PBEsol (partly with r2SCAN force constants) + T-matrix and Boltzmann transport gives interstitial Ti in wurtzite AlN (P63mc) (charge +2, 2 unpaired electrons, no free-carrier scattering, 1e20 defects/cm³) (remark: the same calculation in r2SCAN missed its lab check on dopants that give free carriers; the defect's scattering is probably a little low; leaves out scattering by the defect's spin or reorientation) an average rate of phonon scattering by defects at 2 THz of 1.1 ns⁻¹, an average rate of phonon scattering by defects at 3 THz of 11 ns⁻¹, an average rate of phonon scattering by defects at 4 THz of 130 ns⁻¹, an average rate of phonon scattering by defects at 6 THz of 110 ns⁻¹, an average rate of phonon scattering by defects at 8 THz of 180 ns⁻¹ and an average rate of phonon scattering by defects at 12 THz of 210 ns⁻¹. LAK on r2SCAN geometries predicts that an O atom (bonded to 1 In and 3 Zn; 3.87 Å from the defect) at interstitial H (charge -1; as H on metal; nearest metals Zn at 1.6 Å, Zn at 1.7 Å, Zn at 2.7 Å, In at 2.9 Å and Zn at 3.2 Å) in amorphous InZnO_x (In/Zn = 1/3) (remark: such values missed their lab check; a learned potential made the glass; usually not the lowest form at this charge; includes a lasting rearrangement of the glass) has an electric quadrupole coupling constant C_Q of the O-17 nucleus of 2.73 MHz.